Computed values

| formula | functional | result |
|---|---|---|
| Ga0.875In0.125As/In0.5625Al0.3125Ga0.125P interface, pseudomorphic on Ga0.875In0.125As(001) | HSE06+SOC | electron barrier from Ga0.875In0.125As into In0.5625Al0.3125Ga0.125P 0.494 eV; hole barrier from Ga0.875In0.125As into In0.5625Al0.3125Ga0.125P 0.635 eV; calculated band gap of Ga0.875In0.125As 1.05 eV; calculated band gap of In0.5625Al0.3125Ga0.125P 2.18 eV |
| Ga0.25In0.75As/AlSb0.75As0.25 interface, pseudomorphic on AlSb0.75As0.25(001) | HSE06+SOC | electron barrier from Ga0.25In0.75As into AlSb0.75As0.25 1.21 eV; hole barrier from Ga0.25In0.75As into AlSb0.75As0.25 -0.0562 eV; calculated band gap of Ga0.25In0.75As 0.319 eV; calculated band gap of AlSb0.75As0.25 1.47 eV |
| InSb0.0625As0.9375/In0.1875Al0.8125As0.6875Sb0.3125 interface, pseudomorphic on GaSb(001) | HSE06+SOC | electron barrier from InSb0.0625As0.9375 into In0.1875Al0.8125As0.6875Sb0.3125 1.09 eV; hole barrier from InSb0.0625As0.9375 into In0.1875Al0.8125As0.6875Sb0.3125 0.0137 eV; calculated band gap of InSb0.0625As0.9375 0.208 eV; calculated band gap of In0.1875Al0.8125As0.6875Sb0.3125 1.32 eV |
| Cd0.4375Zn0.5625Te/MgSe interface, pseudomorphic on ZnTe(001) | HSE06+SOC | electron barrier from Cd0.4375Zn0.5625Te into MgSe 0.0827 eV; hole barrier from Cd0.4375Zn0.5625Te into MgSe 1.73 eV; calculated band gap of Cd0.4375Zn0.5625Te 1.58 eV; calculated band gap of MgSe 3.39 eV |
| CdTe0.4375S0.5625/Zn0.5Hg0.5Te interface, pseudomorphic on ZnTe(001) | HSE06+SOC | electron barrier from CdTe0.4375S0.5625 into Zn0.5Hg0.5Te 0.109 eV; hole barrier from CdTe0.4375S0.5625 into Zn0.5Hg0.5Te -0.717 eV; calculated band gap of CdTe0.4375S0.5625 1.29 eV; calculated band gap of Zn0.5Hg0.5Te 0.685 eV |
| Ga0.875In0.125As/In0.3125Al0.5Ga0.1875As0.625P0.375 interface, pseudomorphic on Ga0.875In0.125As(001) | HSE06+SOC | electron barrier from Ga0.875In0.125As into In0.3125Al0.5Ga0.1875As0.625P0.375 0.520 eV; hole barrier from Ga0.875In0.125As into In0.3125Al0.5Ga0.1875As0.625P0.375 0.423 eV; calculated band gap of Ga0.875In0.125As 1.05 eV; calculated band gap of In0.3125Al0.5Ga0.1875As0.625P0.375 1.99 eV |
| In0.625Ga0.375As0.5625P0.4375/In0.3125Al0.6875As0.9375P0.0625 on InP(001) | HSE06+SOC | electron barrier from In0.625Ga0.375As0.5625P0.4375 into In0.3125Al0.6875As0.9375P0.0625 0.669 eV; hole barrier from In0.625Ga0.375As0.5625P0.4375 into In0.3125Al0.6875As0.9375P0.0625 0.148 eV; calculated band gap of In0.625Ga0.375As0.5625P0.4375 0.915 eV; calculated band gap of In0.3125Al0.6875As0.9375P0.0625 1.73 eV |
| Ge/Ge0.375Si0.625 interface, pseudomorphic on Ge(110) | HSE06+SOC | electron barrier from Ge into Ge0.375Si0.625 -0.224 eV; hole barrier from Ge into Ge0.375Si0.625 0.376 eV; calculated band gap of Ge 0.716 eV; calculated band gap of Ge0.375Si0.625 0.867 eV |
| In0.25Ga0.75As0.75Sb0.25/GaSb0.75As0.25 interface, pseudomorphic on InP(001) | HSE06+SOC | electron barrier from In0.25Ga0.75As0.75Sb0.25 into GaSb0.75As0.25 0.445 eV; hole barrier from In0.25Ga0.75As0.75Sb0.25 into GaSb0.75As0.25 -0.345 eV; calculated band gap of In0.25Ga0.75As0.75Sb0.25 0.534 eV; calculated band gap of GaSb0.75As0.25 0.634 eV |
| Ga0.625In0.375As/In0.4375Al0.4375Ga0.125As interface, pseudomorphic on Ga0.625In0.375As(001) | HSE06+SOC | electron barrier from Ga0.625In0.375As into In0.4375Al0.4375Ga0.125As 0.414 eV; hole barrier from Ga0.625In0.375As into In0.4375Al0.4375Ga0.125As 0.217 eV; calculated band gap of Ga0.625In0.375As 0.743 eV; calculated band gap of In0.4375Al0.4375Ga0.125As 1.37 eV |
| In0.125Ga0.875As0.625Sb0.375/In0.25Al0.5625Ga0.1875As0.375Sb0.625 interface, pseudomorphic on InP(001) | HSE06+SOC | electron barrier from In0.125Ga0.875As0.625Sb0.375 into In0.25Al0.5625Ga0.1875As0.375Sb0.625 0.662 eV; hole barrier from In0.125Ga0.875As0.625Sb0.375 into In0.25Al0.5625Ga0.1875As0.375Sb0.625 -0.0102 eV; calculated band gap of In0.125Ga0.875As0.625Sb0.375 0.596 eV; calculated band gap of In0.25Al0.5625Ga0.1875As0.375Sb0.625 1.25 eV |
| Ga0.625In0.375Sb/Ga0.4375In0.5625Sb interface, pseudomorphic on In0.125Al0.875Sb(001) | HSE06+SOC | electron barrier from Ga0.625In0.375Sb into Ga0.4375In0.5625Sb -0.00376 eV; hole barrier from Ga0.625In0.375Sb into Ga0.4375In0.5625Sb -0.0535 eV; calculated band gap of Ga0.625In0.375Sb 0.283 eV; calculated band gap of Ga0.4375In0.5625Sb 0.226 eV |